Computed values

Crystal & Case & Functional & Remark & Result \\
\hline
orthorhombic (Pca2_1) Hf$_{0.5}$Zr$_{0.5}$O$_2$(001) ferroelectric capacitor with W(110) electrodes at zero bias & 8 cation planes thick, ordered alloy, bcc W strained to fit the film, single domain, polarization counted from cubic fluorite, with Ge in place of all the outermost cations at its top interface, polarized away from the top interface & r2SCAN+rVV10 & the same calculation in HSE06 missed its lab check; an interface reacted & φ$_{Bn}$ at the interface where P points from the electrode into the film 2.72 eV; conduction-band offset from the electrode Fermi level (P toward the interface) 2.05 eV; hole barrier Φ$_h$ at the interface with negative bound polarization charge 1.93 eV; hole Schottky barrier height with polarization pointing toward the interface 2.59 eV \\
F migration along the hcp Ru (10-11)[1-210] symmetric tilt GB & - & RPBE & the same calculation in r2SCAN missed its lab check & energy of the segregated solute minus that at its most stable site in bulk Ru -0.70 eV \\
the gas-phase dissociation C2F5CH2OH → CF3CF2CHOH + H & parent molecule: 2,2,3,3,3-pentafluoro-1-propanol & CCSD(T)//ωB97X-D3(BJ) & not checked against measurements & dissociation energy at 0 K 4.06 eV \\
near-interface C_Si defect in SiO$_2$/4H-SiC(11-20) & 0.9 Å from interface 1 inside the 4H-SiC, coordinated by 3 C and 1 O & HSE06 & one site in one model & spin-only total magnetic moment of the supercell, charge state +1 1 μB; d$_{min}$ of the C atom (bond to O, q = +1) 1.302 Å; atomic charge of C in the intrinsic atomic orbital basis, charge state +1 0.41 e; max. Hirshfeld spin per atom (C, q = +1) 0.55 μB \\